First-principles data

Within r2SCAN+rVV10, cubic Pb1 Se3 Sr3 Te1 [Pm-3m] is found to have a bulk modulus of 45 GPa.
dmitryivanovite (CaAl2O4) was studied in HSE06, where its calculated least direct gap equals 6.30 eV.
cubic Al1 Cu1 Zn1 [F-43m] was studied in r²SCAN, where its density equals 5.57 g/cm³, its cohesive energy equals 3.04 eV/atom and its states at Fermi level equals 0.319 per eV per atom.
orthorhombic Al4 La3 [Cmcm] was studied in r²SCAN, where its formation energy equals -0.41 eV per atom.
Within r²SCAN, interstitial H in Ti2GaC MAX phase [P63/mmc] is found to have a change of the cell's net moment with one H atom added of 0.00 μB.
Within r²SCAN, a monoclinic Mg16 N24 Sb7 Tc1(10-1) slab [Pm] is found to have a surface energy of 1.33 J/m².
LiCu5As2Se8 [P-4] was studied in r²SCAN, where its formation energy equals -0.29 eV per atom.
rhombohedral C1 Zr3 [R-3m] was studied in r²SCAN, where its bulk modulus equals 114 GPa.
monoclinic Bi2 C4 Na1 Se1 [P2/m] was studied in r2SCAN+rVV10, where its density equals 5.74 g/cm³, its energy above competing phases equals 91 meV/atom, its cohesive energy equals 5.18 eV/atom and its states at Fermi level equals 0.06 per eV per atom.
Within HSE06, rhombohedral In2 N4 W1 [R-3] is found to have a volume of 16.6 Å³ per atom.
CsAg4Cd5 [P4/nmm] was studied in r2SCAN+rVV10, where its density equals 7.43 g/cm³, its energy above competing phases equals 52 meV/atom, its cohesive energy equals 2.03 eV/atom and its states at Fermi level equals 0.38 per eV per atom.
Within r²SCAN, tetragonal Al1 Si1 W1 [P4/nmm] is found to have a formation energy of -0.20 eV per atom.